Computed values

1. orthorhombic CsInO$_{2}$ in No. 33: r2SCAN In quadrupolar coupling magnitude 74.9 MHz, highest ν$_{NQR}$(In) 12.5 MHz
2. orthorhombic C$_{12}$H$_{8}$Br$_{2}$N$_{4}$Ni in No. 58: r2SCAN+rVV10 Br quadrupolar coupling magnitude 146 MHz, highest ν$_{NQR}$(Br) 73.3 MHz
3. monoclinic Y$_{2}$Fe$_{2}$Al$_{2}$C in No. 12: r2SCAN Al quadrupolar coupling magnitude 5.69 MHz, highest ν$_{NQR}$(Al) 1.53 MHz, main component V$_{zz}$ of the EFG tensor at C -1.71 ×10²¹ V/m², η$_{Q}$(C) 0.49
4. tetragonal Cu$_{2}$InBS$_{4}$ in No. 82: r2SCAN B quadrupolar coupling magnitude 0.010 MHz, highest ν$_{NQR}$(B) 0.005 MHz, main component V$_{zz}$ of the EFG tensor at S 9.20 ×10²¹ V/m², η$_{Q}$(S) 0.76, S quadrupolar coupling magnitude 15.4 MHz, highest ν$_{NQR}$(S) 8.43 MHz
5. monoclinic Hf$_{2}$Ti$_{3}$Sb$_{2}$ in No. 12: r2SCAN Sb quadrupolar coupling magnitude 112 MHz, highest ν$_{NQR}$(Sb) 32.6 MHz
6. tetragonal Ni$_{2}$PtGa in No. 123: r2SCAN Ga quadrupolar coupling magnitude 7.72 MHz, highest ν$_{NQR}$(Ga) 3.86 MHz
7. monoclinic LaTa$_{2}$O$_{6}$ in No. 12: r2SCAN Ta quadrupolar coupling magnitude 1185 MHz, highest ν$_{NQR}$(Ta) 242 MHz
8. orthorhombic LaCo$_{2}$Ni$_{3}$ in No. 51: r2SCAN Co quadrupolar coupling magnitude 50.0 MHz, highest ν$_{NQR}$(Co) 10.4 MHz
9. tetragonal NaAg$_{2}$BiO$_{4}$ in No. 129: r2SCAN O quadrupolar coupling magnitude 5.92 MHz, highest ν$_{NQR}$(O) 1.60 MHz
10. tetragonal RbAu$_{4}$In$_{2}$ in No. 140: r2SCAN In quadrupolar coupling magnitude 263 MHz, highest ν$_{NQR}$(In) 43.1 MHz
11. tetragonal SrCa$_{2}$Pd$_{2}$ in No. 127: r2SCAN Ca quadrupolar coupling magnitude 2.69 MHz, highest ν$_{NQR}$(Ca) 0.577 MHz, main component V$_{zz}$ of the EFG tensor at Pd -7.28 ×10²¹ V/m², η$_{Q}$(Pd) 0.79, Pd quadrupolar coupling magnitude 116 MHz, highest ν$_{NQR}$(Pd) 31.8 MHz
12. orthorhombic CaMg$_{2}$VF$_{8}$ in No. 65: r2SCAN+U Mg quadrupolar coupling magnitude 6.04 MHz, highest ν$_{NQR}$(Mg) 1.75 MHz, main component V$_{zz}$ of the EFG tensor at V -0.50 ×10²¹ V/m², η$_{Q}$(V) 0.99, V quadrupolar coupling magnitude 0.625 MHz, highest ν$_{NQR}$(V) 0.120 MHz
13. monoclinic C$_{14}$H$_{18}$Cl$_{3}$NO$_{2}$S in No. 4: r2SCAN+rVV10 S quadrupolar coupling magnitude 31.2 MHz, highest ν$_{NQR}$(S) 15.7 MHz
14. LaInSnBi in Pmmm: r2SCAN+rVV10 In quadrupolar coupling magnitude 166 MHz, highest ν$_{NQR}$(In) 26.1 MHz, main component V$_{zz}$ of the EFG tensor at Sn 21.9 ×10²¹ V/m², η$_{Q}$(Sn) 0.41, main component V$_{zz}$ of the EFG tensor at Bi 53.8 ×10²¹ V/m², η$_{Q}$(Bi) 0.21
15. BiK2RbBr6 in No. 146: r2SCAN+rVV10 Bi quadrupolar coupling magnitude 9.08 MHz, highest ν$_{NQR}$(Bi) 1.51 MHz
16. monoclinic Sr$_{6}$Au$_{2}$NS in No. 14: r2SCAN+rVV10 S quadrupolar coupling magnitude 1.18 MHz, highest ν$_{NQR}$(S) 0.600 MHz
17. K2Rh3S4 in Fmmm: r2SCAN S quadrupolar coupling magnitude 8.35 MHz, highest ν$_{NQR}$(S) 4.18 MHz
18. Ba2PdZnAl6 in R-3m: r2SCAN Pd quadrupolar coupling magnitude 6.96 MHz, highest ν$_{NQR}$(Pd) 2.09 MHz, main component V$_{zz}$ of the EFG tensor at Zn -1.15 ×10²¹ V/m², η$_{Q}$(Zn) 0.00, Zn quadrupolar coupling magnitude 3.39 MHz, highest ν$_{NQR}$(Zn) 1.02 MHz
19. orthorhombic K$_{2}$HfTeSe$_{2}$ in No. 63: r2SCAN+rVV10 Hf quadrupolar coupling magnitude 1151 MHz, highest ν$_{NQR}$(Hf) 239 MHz, main component V$_{zz}$ of the EFG tensor at Te -1.60 ×10²¹ V/m², η$_{Q}$(Te) 0.67, main component V$_{zz}$ of the EFG tensor at Se 0.47 ×10²¹ V/m², η$_{Q}$(Se) 0.13
20. hexagonal Mg$_{3}$Ni$_{2}$PtIn$_{3}$ in No. 189: r2SCAN Ni quadrupolar coupling magnitude 6.31 MHz, highest ν$_{NQR}$(Ni) 3.15 MHz, main component V$_{zz}$ of the EFG tensor at In 4.68 ×10²¹ V/m², η$_{Q}$(In) 0.33, In quadrupolar coupling magnitude 87.4 MHz, highest ν$_{NQR}$(In) 14.4 MHz
21. CuCo4FeSe8 in F-43m: r2SCAN Co quadrupolar coupling magnitude 22.6 MHz, highest ν$_{NQR}$(Co) 4.85 MHz, main component V$_{zz}$ of the EFG tensor at Fe -0.32 ×10²¹ V/m², η$_{Q}$(Fe) 0.00
22. tetragonal YbCu$_{2}$Ge$_{2}$ in No. 139: r2SCAN Ge quadrupolar coupling magnitude 26.1 MHz, highest ν$_{NQR}$(Ge) 4.34 MHz
23. TiAlCa2O5 in No. 9: r2SCAN+U Ti quadrupolar coupling magnitude 23.2 MHz, highest ν$_{NQR}$(Ti) 4.81 MHz
24. AuSbS2 in R-3m: r2SCAN+rVV10 S quadrupolar coupling magnitude 7.07 MHz, highest ν$_{NQR}$(S) 3.53 MHz
25. orthorhombic AlSAt in No. 29: r2SCAN+rVV10 S quadrupolar coupling magnitude 14.3 MHz, highest ν$_{NQR}$(S) 7.18 MHz, main component V$_{zz}$ of the EFG tensor at At 123 ×10²¹ V/m², η$_{Q}$(At) 0.01
26. trigonal K$_{3}$NaCr$_{2}$Br$_{9}$ in No. 164: r2SCAN+U+rVV10 Cr quadrupolar coupling magnitude 19.4 MHz, highest ν$_{NQR}$(Cr) 9.68 MHz
27. trigonal Sr$_{6}$N$_{3}$HCl$_{2}$ in No. 164: r2SCAN Cl quadrupolar coupling magnitude 3.73 MHz, highest ν$_{NQR}$(Cl) 1.87 MHz
28. trigonal NiGaTeO$_{6}$ in No. 163: r2SCAN+U Ga quadrupolar coupling magnitude 14.8 MHz, highest ν$_{NQR}$(Ga) 8.27 MHz, main component V$_{zz}$ of the EFG tensor at Te -5.26 ×10²¹ V/m², η$_{Q}$(Te) 0.75, main component V$_{zz}$ of the EFG tensor at O -10.3 ×10²¹ V/m², η$_{Q}$(O) 0.92
29. hexagonal MgNi$_{2}$Cu$_{3}$ in No. 191: r2SCAN Ni quadrupolar coupling magnitude 1.62 MHz, highest ν$_{NQR}$(Ni) 0.810 MHz, main component V$_{zz}$ of the EFG tensor at Cu 3.82 ×10²¹ V/m², η$_{Q}$(Cu) 0.83, Cu quadrupolar coupling magnitude 20.3 MHz, highest ν$_{NQR}$(Cu) 11.3 MHz
30. rhombohedral CsNaAl$_{2}$Br$_{8}$ in No. 148: r2SCAN+rVV10 Na quadrupolar coupling magnitude 0.171 MHz, highest ν$_{NQR}$(Na) 0.085 MHz, main component V$_{zz}$ of the EFG tensor at Al -0.127 ×10²¹ V/m², η$_{Q}$(Al) 0.00, Al quadrupolar coupling magnitude 0.449 MHz, highest ν$_{NQR}$(Al) 0.135 MHz
31. monoclinic C$_{12}$H$_{14}$CoLiN$_{10}$O$_{2}$ in No. 15: r2SCAN+rVV10 Co quadrupolar coupling magnitude 6.56 MHz, highest ν$_{NQR}$(Co) 1.37 MHz, main component V$_{zz}$ of the EFG tensor at O -12.6 ×10²¹ V/m², η$_{Q}$(O) 0.82, O quadrupolar coupling magnitude 7.77 MHz, highest ν$_{NQR}$(O) 2.12 MHz
32. orthorhombic potassium nickel phosphate (KNiPO$_{4}$) in No. 33: r2SCAN+U Ni quadrupolar coupling magnitude 22.8 MHz, highest ν$_{NQR}$(Ni) 11.7 MHz, main component V$_{zz}$ of the EFG tensor at P 2.00 ×10²¹ V/m², η$_{Q}$(P) 0.33